According to the Boltzmann equation for a metal (on r2SCAN's electron-phonon coupling, with PBEsol's spin-orbit correction), Hf2TlC MAX phase (spin-orbit: if heavy) has a phonon-limited resistivity at 300 K in r2SCAN, with any correction for spin-orbit coupling of 13.02 μΩ cm, a phonon-limited resistivity at 300 K along the best direction in r2SCAN, with any correction for spin-orbit coupling of 9.19 μΩ cm, a ratio of the highest to the lowest resistivity by direction in r2SCAN, with any correction for spin-orbit coupling of 8.51, a mean free path of electrons at 300 K in r2SCAN, with any correction for spin-orbit coupling of 17.5 nm, a Drude lifetime of the electrons at 300 K of 23.3 fs and a resistivity at 300 K of a square wire 8 nm wide in r2SCAN, with any correction for spin-orbit coupling of 19.9 μΩ cm.
At the phonons alone in r2SCAN, at 300 K level, Sc7O8 (Fm-3m, cubic) (spin-orbit: if heavy) shows a phonon-limited resistivity at 300 K in r2SCAN, with any correction for spin-orbit coupling of 33.54 μΩ cm and a mean free path of electrons at 300 K in r2SCAN, with any correction for spin-orbit coupling of 4.4 nm.
According to phonons alone in r2SCAN, at 300 K, ScSiB (P-6m2, hexagonal) (spin-orbit: if heavy) has a phonon-limited resistivity at 300 K in r2SCAN, with any correction for spin-orbit coupling of 20.13 μΩ cm and a mean free path of electrons at 300 K in r2SCAN, with any correction for spin-orbit coupling of 19.0 nm.
According to phonons alone in r2SCAN, at 300 K, BaInO (Pmma, orthorhombic) (spin-orbit: if heavy) has a phonon-limited resistivity at 300 K in r2SCAN, with any correction for spin-orbit coupling of 41.03 μΩ cm and a mean free path of electrons at 300 K in r2SCAN, with any correction for spin-orbit coupling of 6.5 nm.
According to the Boltzmann equation for a metal (on r2SCAN's electron-phonon coupling, with PBEsol's spin-orbit correction), ScGeSb (P4/nmm, tetragonal) (spin-orbit: if heavy) has a phonon-limited resistivity at 300 K in r2SCAN, with any correction for spin-orbit coupling of 35.80 μΩ cm, a phonon-limited resistivity at 300 K along the best direction of 26.93 μΩ cm, a ratio of the highest to the lowest resistivity by direction of 3.90, a mean free path of electrons at 300 K in r2SCAN, with any correction for spin-orbit coupling of 3.7 nm, a Drude lifetime of the electrons at 300 K in r2SCAN, with any correction for spin-orbit coupling of 4.9 fs and a resistivity at 300 K of a square wire 8 nm wide in r2SCAN, with any correction for spin-orbit coupling of 39.7 μΩ cm.
According to phonons alone in r2SCAN, at 300 K, Ca2N (R-3m, rhombohedral) (spin-orbit: if heavy) has a phonon-limited resistivity at 300 K in r2SCAN, with any correction for spin-orbit coupling of 9.75 μΩ cm and a mean free path of electrons at 300 K in r2SCAN, with any correction for spin-orbit coupling of 34.4 nm.
At the phonons alone in r2SCAN, at 300 K level, Mo3N2 (R-3m) (spin-orbit: if heavy) shows a phonon-limited resistivity at 300 K in r2SCAN, with any correction for spin-orbit coupling of 33.49 μΩ cm and a mean free path of electrons at 300 K in r2SCAN, with any correction for spin-orbit coupling of 2.8 nm.
According to the Boltzmann equation for a metal (on r2SCAN's electron-phonon coupling, with PBEsol's spin-orbit correction), ordered TaGe0.5Si1.5 (P4mm, tetragonal) (spin-orbit: if heavy) has a phonon-limited resistivity at 300 K in r2SCAN, with any correction for spin-orbit coupling of 10.92 μΩ cm, a phonon-limited resistivity at 300 K along the best direction in r2SCAN, with any correction for spin-orbit coupling of 9.72 μΩ cm, a ratio of the highest to the lowest resistivity by direction in r2SCAN, with any correction for spin-orbit coupling of 1.49, a mean free path of electrons at 300 K in r2SCAN, with any correction for spin-orbit coupling of 13.1 nm, a Drude lifetime of the electrons at 300 K in r2SCAN, with any correction for spin-orbit coupling of 14.3 fs and a resistivity at 300 K of a square wire 8 nm wide in r2SCAN, with any correction for spin-orbit coupling of 26.2 μΩ cm.
According to phonons alone in r2SCAN, at 300 K, VSiB (Cmcm, orthorhombic) (spin-orbit: if heavy) has a phonon-limited resistivity at 300 K in r2SCAN, with any correction for spin-orbit coupling of 12.69 μΩ cm and a mean free path of electrons at 300 K in r2SCAN, with any correction for spin-orbit coupling of 19.3 nm.
According to phonons alone in r2SCAN, at 300 K, TiCu3Si2 (P4/nmm) (spin-orbit: if heavy) has a phonon-limited resistivity at 300 K in r2SCAN, with any correction for spin-orbit coupling of 14.60 μΩ cm and a mean free path of electrons at 300 K in r2SCAN, with any correction for spin-orbit coupling of 11.9 nm.
At the phonons alone in r2SCAN, at 300 K level, Zr3B4N (R-3m, rhombohedral) (spin-orbit: if heavy) shows a phonon-limited resistivity at 300 K in r2SCAN, with any correction for spin-orbit coupling of 13.63 μΩ cm and a mean free path of electrons at 300 K in r2SCAN, with any correction for spin-orbit coupling of 12.5 nm.
At the the Boltzmann equation for a metal (on r2SCAN's electron-phonon coupling, with PBEsol's spin-orbit correction) level, KIn5Te6 (P-3m1, trigonal) (spin-orbit: if heavy) shows a phonon-limited resistivity at 300 K in r2SCAN, with any correction for spin-orbit coupling of 57.26 μΩ cm, a phonon-limited resistivity at 300 K along the best direction of 38.94 μΩ cm, a ratio of the highest to the lowest resistivity by direction of 25.01, a mean free path of electrons at 300 K in r2SCAN, with any correction for spin-orbit coupling of 5.4 nm, a Drude lifetime of the electrons at 300 K in r2SCAN, with any correction for spin-orbit coupling of 6.1 fs and a resistivity at 300 K of a square wire 8 nm wide in r2SCAN, with any correction for spin-orbit coupling of 52.7 μΩ cm.
According to phonons alone in r2SCAN, at 300 K, SrC3Br (P21/m, monoclinic) (spin-orbit: if heavy) has a phonon-limited resistivity at 300 K in r2SCAN, with any correction for spin-orbit coupling of 14.22 μΩ cm and a mean free path of electrons at 300 K in r2SCAN, with any correction for spin-orbit coupling of 22.4 nm.
At the phonons alone in r2SCAN, at 300 K level, Ti2GeN (P63/mmc, hexagonal) (spin-orbit: if heavy) shows a phonon-limited resistivity at 300 K in r2SCAN, with any correction for spin-orbit coupling of 19.37 μΩ cm and a mean free path of electrons at 300 K in r2SCAN, with any correction for spin-orbit coupling of 5.7 nm.
At the the Boltzmann equation for a metal (on r2SCAN's electron-phonon coupling, with PBEsol's spin-orbit correction) level, Mg3Ta3W2Au4 (P4/mmm, tetragonal) (spin-orbit: if heavy) shows a phonon-limited resistivity at 300 K in r2SCAN, with any correction for spin-orbit coupling of 25.14 μΩ cm, a phonon-limited resistivity at 300 K along the best direction of 18.42 μΩ cm, a ratio of the highest to the lowest resistivity by direction of 5.04, a mean free path of electrons at 300 K in r2SCAN, with any correction for spin-orbit coupling of 7.8 nm, a Drude lifetime of the electrons at 300 K in r2SCAN, with any correction for spin-orbit coupling of 9.5 fs and a resistivity at 300 K of a square wire 8 nm wide in r2SCAN, with any correction for spin-orbit coupling of 28.7 μΩ cm.
At the phonons alone in r2SCAN, at 300 K level, BaMgZn12 (Fm-3c, cubic) (spin-orbit: if heavy) shows a phonon-limited resistivity at 300 K in r2SCAN, with any correction for spin-orbit coupling of 24.09 μΩ cm and a mean free path of electrons at 300 K in r2SCAN, with any correction for spin-orbit coupling of 13.2 nm.
According to phonons alone in r2SCAN, at 300 K, Nb2BS MAX phase (spin-orbit: if heavy) has a phonon-limited resistivity at 300 K in r2SCAN, with any correction for spin-orbit coupling of 19.12 μΩ cm and a mean free path of electrons at 300 K in r2SCAN, with any correction for spin-orbit coupling of 7.3 nm.
At the phonons alone in r2SCAN, at 300 K level, Sc2Mg4N (P-3m1) (spin-orbit: if heavy) shows a phonon-limited resistivity at 300 K in r2SCAN, with any correction for spin-orbit coupling of 14.82 μΩ cm and a mean free path of electrons at 300 K in r2SCAN, with any correction for spin-orbit coupling of 11.4 nm.
At the phonons alone in r2SCAN, at 300 K level, CrAlB (Cmcm) (spin-orbit: if heavy) shows a phonon-limited resistivity at 300 K in r2SCAN, with any correction for spin-orbit coupling of 29.51 μΩ cm and a mean free path of electrons at 300 K in r2SCAN, with any correction for spin-orbit coupling of 12.6 nm.
According to the Boltzmann equation for a metal (on r2SCAN's electron-phonon coupling, with PBEsol's spin-orbit correction), W2Mo2P3Te2 (R3m) (spin-orbit: if heavy) has a phonon-limited resistivity at 300 K in r2SCAN, with any correction for spin-orbit coupling of 31.69 μΩ cm, a phonon-limited resistivity at 300 K along the best direction of 21.15 μΩ cm, a ratio of the highest to the lowest resistivity by direction of 450.96, a mean free path of electrons at 300 K in r2SCAN, with any correction for spin-orbit coupling of 9.0 nm, a Drude lifetime of the electrons at 300 K in r2SCAN, with any correction for spin-orbit coupling of 17.7 fs and a resistivity at 300 K of a square wire 8 nm wide in r2SCAN, with any correction for spin-orbit coupling of 33.5 μΩ cm.
At the phonons alone in r2SCAN, at 300 K level, Ru2ZnB (P-6m2, hexagonal) (spin-orbit: if heavy) shows a phonon-limited resistivity at 300 K in r2SCAN, with any correction for spin-orbit coupling of 15.74 μΩ cm and a mean free path of electrons at 300 K in r2SCAN, with any correction for spin-orbit coupling of 5.8 nm.
At the phonons alone in r2SCAN, at 300 K level, Nb2CAs MAX phase (P63/mmc, hexagonal) (spin-orbit: if heavy) shows a phonon-limited resistivity at 300 K in r2SCAN, with any correction for spin-orbit coupling of 18.09 μΩ cm and a mean free path of electrons at 300 K in r2SCAN, with any correction for spin-orbit coupling of 7.3 nm.
At the the Boltzmann equation for a metal (on r2SCAN's electron-phonon coupling, with PBEsol's spin-orbit correction) level, ScHf2B2N2 (R-3m) (spin-orbit: if heavy) shows a phonon-limited resistivity at 300 K in r2SCAN, with any correction for spin-orbit coupling of 10.86 μΩ cm, a phonon-limited resistivity at 300 K along the best direction of 8.86 μΩ cm, a ratio of the highest to the lowest resistivity by direction of 2.24, a mean free path of electrons at 300 K in r2SCAN, with any correction for spin-orbit coupling of 17.1 nm, a Drude lifetime of the electrons at 300 K in r2SCAN, with any correction for spin-orbit coupling of 17.8 fs and a resistivity at 300 K of a square wire 8 nm wide in r2SCAN, with any correction for spin-orbit coupling of 25.8 μΩ cm.
According to the Boltzmann equation for a metal (on r2SCAN's electron-phonon coupling, with PBEsol's spin-orbit correction), Hf3GeN (Cmcm, orthorhombic) (spin-orbit: if heavy) has a phonon-limited resistivity at 300 K in r2SCAN, with any correction for spin-orbit coupling of 36.77 μΩ cm, a phonon-limited resistivity at 300 K along the best direction of 20.06 μΩ cm, a ratio of the highest to the lowest resistivity by direction of 3.80, a mean free path of electrons at 300 K in r2SCAN, with any correction for spin-orbit coupling of 5.8 nm, a Drude lifetime of the electrons at 300 K in r2SCAN, with any correction for spin-orbit coupling of 12.5 fs and a resistivity at 300 K of a square wire 8 nm wide in r2SCAN, with any correction for spin-orbit coupling of 28.4 μΩ cm.
At the phonons alone in r2SCAN, at 300 K level, Sc2Zr5B12N (R-3m, rhombohedral) (spin-orbit: if heavy) shows a phonon-limited resistivity at 300 K in r2SCAN, with any correction for spin-orbit coupling of 16.31 μΩ cm and a mean free path of electrons at 300 K in r2SCAN, with any correction for spin-orbit coupling of 24.6 nm.
At the phonons alone in r2SCAN, at 300 K level, CaGe (Cmcm) (spin-orbit: if heavy) shows a phonon-limited resistivity at 300 K in r2SCAN, with any correction for spin-orbit coupling of 35.96 μΩ cm and a mean free path of electrons at 300 K in r2SCAN, with any correction for spin-orbit coupling of 9.4 nm.
At the phonons alone in r2SCAN, at 300 K level, PdZn3 (I4/mmm, tetragonal) (spin-orbit: if heavy) shows a phonon-limited resistivity at 300 K in r2SCAN, with any correction for spin-orbit coupling of 8.72 μΩ cm and a mean free path of electrons at 300 K in r2SCAN, with any correction for spin-orbit coupling of 13.6 nm.
According to phonons alone in r2SCAN, at 300 K, Sr3N (R-3c, rhombohedral) (spin-orbit: if heavy) has a phonon-limited resistivity at 300 K in r2SCAN, with any correction for spin-orbit coupling of 20.05 μΩ cm and a mean free path of electrons at 300 K in r2SCAN, with any correction for spin-orbit coupling of 14.5 nm.
According to phonons alone in r2SCAN, at 300 K, ScZrPd6 (Fm-3m, cubic) (spin-orbit: if heavy) has a phonon-limited resistivity at 300 K in r2SCAN, with any correction for spin-orbit coupling of 5.58 μΩ cm and a mean free path of electrons at 300 K in r2SCAN, with any correction for spin-orbit coupling of 45.2 nm.
At the the Boltzmann equation for a metal (on r2SCAN's electron-phonon coupling, with PBEsol's spin-orbit correction) level, TiWC2 (P63/mmc, hexagonal) (spin-orbit: if heavy) shows a phonon-limited resistivity at 300 K in r2SCAN, with any correction for spin-orbit coupling of 29.46 μΩ cm, a phonon-limited resistivity at 300 K along the best direction in r2SCAN, with any correction for spin-orbit coupling of 24.69 μΩ cm, a ratio of the highest to the lowest resistivity by direction in r2SCAN, with any correction for spin-orbit coupling of 1.95, a mean free path of electrons at 300 K in r2SCAN, with any correction for spin-orbit coupling of 20.1 nm, a Drude lifetime of the electrons at 300 K in r2SCAN, with any correction for spin-orbit coupling of 43.7 fs and a resistivity at 300 K of a square wire 8 nm wide in r2SCAN, with any correction for spin-orbit coupling of 66.2 μΩ cm.
According to phonons alone in r2SCAN, at 300 K, Ni3BeZn2 (P4/mmm) (spin-orbit: if heavy) has a phonon-limited resistivity at 300 K in r2SCAN, with any correction for spin-orbit coupling of 4.25 μΩ cm and a mean free path of electrons at 300 K in r2SCAN, with any correction for spin-orbit coupling of 26.1 nm.
At the phonons alone in r2SCAN, at 300 K level, CaZn (Pm-3m, cubic) (spin-orbit: if heavy) shows a phonon-limited resistivity at 300 K in r2SCAN, with any correction for spin-orbit coupling of 14.15 μΩ cm and a mean free path of electrons at 300 K in r2SCAN, with any correction for spin-orbit coupling of 7.5 nm.